Simulation summary

crystal & symmetry & system & functional & result \\
\hline
WTeO$_{6}$ & Fm$\bar{3}$m & - & r²SCAN shifted to the HSE06 gap & onset of direct absorption at 10 per μm 4.60 eV; direct absorption at 589 nm 0.00 per μm; efficiency of an ideal solar cell 0.5 μm thick by direct absorption 0.0 % \\
AlCrF$_{6}$ & P$\bar{3}$1c & - & r²SCAN+U & energy above hull 26 meV/atom; density 3.79 g/cm³ \\
Y$_{3}$Cu$_{4}$Ge$_{4}$ & Immm & - & r2SCAN meta-GGA & unscreened plasma energy of free electrons 3.62 eV; least unscreened plasma energy over polarisations 2.91 eV; lowest plasmon 15.24 eV; sunlight absorbed by an opaque piece 48 %; daylight through a 10 nm film 40 %; width of hyperbolic range 0.00 eV \\
Mn$_{4}$P$_{6}$ON$_{12}$ & I$\bar{4}$3m & - & HSE06 hybrid DFT & computed band gap 4.30 eV \\
HfZrSi$_{2}$O$_{8}$ & I$\bar{4}$m2 & - & r2SCAN meta-GGA & bulk modulus 232 GPa \\
Al$_{2}$AmCmO$_{6}$ & Imm2 & - & r2SCAN meta-GGA & net moment 1 μB per formula unit; magnetisation 0.11 T \\
Rb2KPbF8 & P2/m & - & r2SCAN meta-GGA & quadrupole coupling size (K) 4.49 MHz; highest NQR line (K) 2.56 MHz; field gradient Vzz (Pb) 18.2 ×10²¹ V/m²; field gradient's asymmetry (Pb) 0.23 \\
MgFeAl4 & Pmma & - & r2SCAN meta-GGA & Curie temperature 156 K; mean field temperature 326 K; Curie Weiss temperature 326 K; magnon bandwidth 406 meV \\
CsRbSiTeS2 & C2/m & - & r²SCAN+rVV10 & electron mass (at 19° from [101]) 0.83 m_e; electron mass (along b) 1.1 m_e; electron mass (at 3° from [10−1]) 2.2 m_e \\
Pd$_{6}$S & P$\bar{3}$1c & - & r2SCAN meta-GGA & field gradient Vzz (S) -0.44 ×10²¹ V/m²; field gradient's asymmetry (S) 0.00; quadrupole coupling size (S) 0.740 MHz; highest NQR line (S) 0.370 MHz \\
La$_{3}$Pt$_{7}$Cu$_{2}$ & R$\bar{3}$m & - & r2SCAN meta-GGA & reflectance (450 nm) 54 %; reflectance (550 nm) 57 %; reflectance (633 nm) 57 %; reflectance (650 nm) 58 % \\
Sr$_{2}$Ni$_{3}$CuSi$_{2}$ & P3m1 & - & r2SCAN meta-GGA & field gradient Vzz (Cu) 7.46 ×10²¹ V/m²; field gradient's asymmetry (Cu) 0.00; quadrupole coupling size (Cu) 39.7 MHz; highest NQR line (Cu) 19.8 MHz \\
NaMnCrCl6 & P-31c & - & r²SCAN+U & energy above hull 2 meV/atom; density 2.70 g/cm³ \\
C14H14ClNO2S & P-1 & - & r²SCAN with spin–orbit coupling & r2SCAN gap with the coupling 3.50 eV \\
Fe$_{5}$Co$_{2}$ & R$\bar{3}$m & - & r2SCAN meta-GGA & reflectance (450 nm) 52 %; reflectance (550 nm) 52 %; reflectance (633 nm) 54 %; reflectance (650 nm) 55 % \\
Li$_{6}$Eu$_{5}$Sn$_{9}$ & Cmcm & 119Sn Mössbauer spectrum & r2SCAN meta-GGA & mean isomer shift against CaSnO3 or SnO2 2.00 mm/s \\
SrMgSe$_{2}$ & R$\bar{3}$m & - & r²SCAN+rVV10 & energy above hull 56 meV/atom; cohesive energy 4.17 eV/atom; density 4.47 g/cm³ \\
CuFeCr4Se8 & F-43m & - & r2SCAN meta-GGA & electrons per atom (filled shells, Se 4p) 4.7; band centre from the valence band top (filled shells, Se 4p) -3.34 eV \\
Sr2AlSn3 & Cm & - & r2SCAN meta-GGA & colour CIELAB (L*) 78; colour CIELAB (a*) 0.00; colour CIELAB (b*) -4; colour CIELAB (C*) 4 \\
CaPd$_{4}$Ag$_{8}$ & I4/mmm & - & r2SCAN meta-GGA & mean interband ε2 from 800 to 2500 nm 32 \\
Sc$_{4}$AsSeS$_{2}$ & P2/m & - & r2SCAN meta-GGA & states at the Fermi level per eV per atom of its element (Sc 3d) 0.81; states at the Fermi level per eV per atom of its element (As 4s) 0.004; states at the Fermi level per eV per atom of its element (As 4p) 0.076; states at the Fermi level per eV per atom of its element (Se 4p) 0.078; states at the Fermi level per eV per atom of its element (S 3p) 0.045 \\
La$_{2}$RhSi & P2$_{1}$/m & - & r2SCAN meta-GGA & field gradient Vzz (Rh) -19.9 ×10²¹ V/m²; field gradient's asymmetry (Rh) 0.72; field gradient Vzz (Si) 0.90 ×10²¹ V/m²; field gradient's asymmetry (Si) 0.61 \\
Fe$_{4}$Pd$_{5}$Pt$_{4}$ & I4/m & - & r2SCAN meta-GGA & field gradient Vzz (Fe) -1.87 ×10²¹ V/m²; field gradient's asymmetry (Fe) 0.74 \\
Ag$_{2}$InBr$_{8}$ & C2/m & - & r²SCAN+rVV10 & formation energy -0.42 eV/atom \\
La$_{3}$FeBi & P6$_{3}$/mmc & - & r²SCAN+rVV10 & states at the Fermi level 0.69 per eV per atom \\
Ba2SrAl2Si2 & Immm & - & r2SCAN meta-GGA & mean Bader basin volume (Ba) 31.7 Å³; mean Bader basin volume (Sr) 21.5 Å³; mean Bader basin volume (Al) 19.2 Å³; mean Bader basin volume (Si) 42.4 Å³ \\
KRuH2Cl8 & P-1 & - & r²SCAN+rVV10 & field gradient Vzz (K) -0.49 ×10²¹ V/m²; field gradient's asymmetry (K) 0.48; quadrupole coupling size (K) 0.715 MHz; highest NQR line (K) 0.371 MHz; field gradient Vzz (Ru) -3.25 ×10²¹ V/m²; field gradient's asymmetry (Ru) 0.66 \\
Ti$_{4}$Rh$_{3}$Cu$_{4}$ & Immm & - & r2SCAN meta-GGA & shear modulus 64.2 GPa; Young's modulus 172 GPa; Poisson ratio 0.34; density 8.27 g/cm³; hydrostatic bulk modulus 181 GPa; universal anisotropy index 1.0 \\
YGa$_{3}$ & P6$_{3}$/mmc & - & r2SCAN meta-GGA & mean Bader basin volume (Y) 16.2 Å³; mean Bader basin volume (Ga) 20.2 Å³ \\
La$_{2}$Rh$_{2}$Ag & Immm & - & r2SCAN meta-GGA & mean Bader basin volume (La) 21.9 Å³; mean Bader basin volume (Rh) 23.1 Å³; mean Bader basin volume (Ag) 22.2 Å³ \\
C$_{16}$H$_{16}$CuN$_{2}$O$_{10}$ & P$\bar{1}$ & - & r²SCAN+rVV10 & energy above hull 378 meV/atom; cohesive energy 4.82 eV/atom; density 1.81 g/cm³ \\
K$_{3}$USi$_{2}$O$_{8}$ & P$\bar{3}$m1 & - & r²SCAN+U & sizes of spin moments (with spin-orbit coupling, U) 0.83 μB; net spin moment (with spin-orbit coupling) 0.94 μB per formula unit \\